First-principles data

Compound & Symmetry & Theory & Remark & Energy relative to the Pmmm structure [meV/atom] \\
\hline
beta1-AlCu$_{3}$ & - & DFT-LDA & doubtful: it includes the strain energy of another functional's geometry & -34.37 \\
Co$_{3}$Mn & P6$_{3}$/mmc, no. 194 & MACE-MPA-0 (machine-learned potential) & - & -27.21 \\
Pb$_{2}$SSe & P4/mmm, no. 123 & PET-OMat-S (machine-learned potential) & - & 5.95 \\
ZnMg$_{3}$O$_{4}$ & Cmmm, no. 65 & rigid-ion Morse (force field) & - & -0.06 \\
CsPbI2Br perovskite & P4/mmm & PET-OMAD-S (machine-learned potential) & - & -11.53 \\